Simulation summary

Calculations on a complex of a F interstitial and a F-for-O substitution in monoclinic HfO2 (charge +1, spin 1/2, on the O site with 3 Hf at a mean 2.08 Å, about C1 symmetry, nucleus: F with 1 O at 2.13 Å, 3 Hf at 2.22 to 2.47 Å and 1 F at 2.29 Å, part of the defect, 2.13 Å from the atom with the most spin) with HSE06 (remark: a lower, rearranged state exists) yield a net spin within the atom's Voronoi cell of 0.076 electrons, a site-projected net spin of s character (PAW sphere) of 0.004 electrons and a p-orbital spin population in the atom's PAW sphere of 0.070 electrons.
With r2SCAN on HSE06 geometries, we obtain for a substitutional Fe atom in Si (charge -1, spin 5/2, about Td symmetry, nucleus: Si with 4 Si at 2.35 to 2.36 Å, 7.7 Å from the atom with the most spin, mean of 12 alike) a net spin within the atom's Voronoi cell of 0.008 electrons.
With r2SCAN on HSE06 geometries, we obtain for a complex of a Si monovacancy and a N-for-C substitution in 3C-SiC (space group #216) (3C polytype, charge 0, spin 3/2, about C3v symmetry, nucleus: C with 4 Si at 1.88 to 1.90 Å, 2.91 Å from the atom with the most spin, mean of 3 alike) (remark: a state with opposed spins is lower; not HSE06's ground state) a net spin within the atom's Voronoi cell of 0.046 electrons.
With HSE06, we obtain for a complex of a Cu interstitial and a B-for-Si substitution in low quartz (SiO2) (charge -1, spin 1/2, about C2 symmetry, nucleus: Cu with 2 O at 2.07 Å and 1 Si at 2.34 Å, part of the defect and with the most spin) (remark: this charge is never the stable one) a net spin within the atom's Voronoi cell of 0.329 electrons, a site-projected net spin of s character (PAW sphere) of 0.120 electrons, a p-orbital spin population in the atom's PAW sphere of 0.030 electrons and a d-orbital spin population in the atom's PAW sphere of -0.058 electrons.
Calculations on a complex of a H interstitial and a P-for-Si substitution in β-Si3N4 (charge -1, spin 1/2, about C1 symmetry, nucleus: P with 2 N at 1.74 to 1.76 Å, part of the defect and with the most spin) with HSE06 (remark: this charge is never the stable one) yield a net spin within the atom's Voronoi cell of 0.596 electrons, a site-projected net spin of s character (PAW sphere) of 0.021 electrons, a p-orbital spin population in the atom's PAW sphere of 0.370 electrons and a d-orbital spin population in the atom's PAW sphere of 0.011 electrons.